## Hf3Ag4Ga4(121) surface (Immm)
DFT (r2SCAN) results
E_vac − E_F: 4.43 eV

## Cu7Ag(014) surface (Pmmm)
DFT (r2SCAN) results
E_vac − E_F: 4.78 eV

## TiRh4Be3(112) surface (P4/mmm)
DFT (r2SCAN) results
E_vac − E_F: 4.67 eV

## Lu3Co2Si3 (Cmcm), (011) surface
DFT (r2SCAN) results
E_vac − E_F: 3.21 eV